First-principles data

According to r²SCAN, ZnRh₃O₆ (space group Cmmm) has an avg. Bader vol. (Zn) of 9.9 Å³, an avg. Bader vol. (Rh) of 12.3 Å³ and an avg. Bader vol. (O) of 10.4 Å³. At the r²SCAN level, La8Ni2Ru (space group C2/m) shows an unsigned quadrupole coupling constant (QCC) of Ru of 24.1 MHz and a highest NQR transition frequency for Ru of 6.93 MHz. According to r²SCAN, the 99Ru Mössbauer spectrum of MgFe3Ru3P4 (space group P-6m2) has a chemical isomer shift of Ru relative to ruthenium metal of -0.42 mm/s. According to r²SCAN, Sr₂AgSi₃ (space group Fmmm) has a bulk modulus K of 62 GPa. At the r2SCAN+rVV10 level, Cs₂TlIrBr₆ (space group Fm3̄m) shows a CBM effective mass of 0.43 m_e. According to r2SCAN+rVV10, K₂MgU₂Se₆ (space group C2/m) has a magnetic polarization J of 0.14 T and a spin polarisation at the Fermi level of 100 %. At the r2SCAN+U+rVV10 level, NiTa₂F₁₂ (space group P1̄) shows a stiffness coefficient c11 of 46.4 GPa, a stiffness coefficient c12 of 14.6 GPa, a stiffness coefficient c13 of 12.0 GPa, a stiffness coefficient c22 of 71.2 GPa, a stiffness coefficient c23 of 17.7 GPa and a stiffness coefficient c33 of 40.1 GPa. At the r2SCAN+rVV10 level, MnZrSe₄ (space group P2/m) shows an avg. Bader vol. (Mn) of 10.6 Å³, an avg. Bader vol. (Zr) of 13.1 Å³ and an avg. Bader vol. (Se) of 29.1 Å³.